First-principles data

| Compound | Case | Method | Remark | ¹⁷O quadrupole coupling constant (C_Q) [MHz] |
|---|---|---|---|---|
| underdense amorphous InGaZnO4 of density 5.24 g/cm³ | O atom (bonded to 2 Ga and 1 Zn; 3.34 Å from the defect) at an O vacancy (charge 0; the missing O was bonded to 1 In and 2 Zn; nearest metals In at 1.7 Å, Zn at 1.7 Å, Zn at 2.9 Å, Ga at 3.1 Å and Ga at 3.3 Å) | HSE06 on r²SCAN geometries | such values missed their lab check; a learned potential made the glass | -4.27 |